Calculated properties

Task: estimate the vdW-DF3-opt2 result for AgPS3 (Immm, no. 71).
Answer: E_f -0.07 eV per atom

Q: What does PET-OMAD-S (machine-learned potential) give for AgRu5W2 (Amm2, no. 38)?
A: The E_f is 0.12 eV per atom.

Q: What does HSE06 give for CeCuOTe (P4/nmm, no. 129)?
A: The E_f is -2.22 eV per atom.

Task: estimate the rVV10 result for HgPSb (Cm, no. 8) (remark: doubtful: it relaxed to a cell whose proportions differ from the given one's by over 8%).
Answer: E_f 0.11 eV per atom

Task: estimate the HSE06 result for Li2PtH4 (I4/mmm).
Answer: E_f -0.50 eV per atom

Q: What does PBEsol give for Mo2N (Pnnm, no. 58)?
A: The E_f is -0.41 eV per atom.
In experiments on Mo2N (phase not stated), the formation enthalpy is -19.5 kcal/mol, or -0.2819 eV/atom (298 K).

Q: What does OFR2 give for Hg3S2Se (Cmc21, no. 36) (remark: doubtful: it includes the strain energy of another functional's geometry)?
A: The E_f is -0.21 eV per atom.

Q: What does vdW-DF-cx give for BaBi2Pd (Cmcm, no. 63)?
A: The E_f is -0.69 eV per atom.

Q: What does PBEsol+D3 give for KRb2P (Fm-3m)?
A: The E_f is -0.17 eV per atom.

Q: What does r2SCAN give for As4MoTaW2 (Amm2, no. 38)?
A: The E_f is -0.18 eV per atom.

Q: What does SevenNet-l3i5 (machine-learned potential) give for ordered Sr0.8Ca0.2O (I4/m, no. 87)?
A: The E_f is -2.76 eV per atom.

Q: What does r²SCAN+D3(BJ) give for AcBaGaO4 (I4mm, no. 107)?
A: The E_f is -2.97 eV per atom.

Q: What does mBEEF give for AgCuLa2 (R3m, no. 160) (remark: doubtful: it includes the strain energy of another functional's geometry)?
A: The E_f is -0.09 eV per atom.

Task: estimate the PET-MAD-S 1.6 (machine-learned potential) result for Pd3PtSr2 (R-3m, no. 166).
Answer: E_f -0.75 eV per atom

Task: estimate the MS-PBEl result for TiVInC (P-3m1) (remark: doubtful: it includes the strain energy of another functional's geometry).
Answer: E_f -0.56 eV per atom

Task: estimate the PBEsol result for Ta3Sn2PbSe6 (P-62m).
Answer: E_f -0.67 eV per atom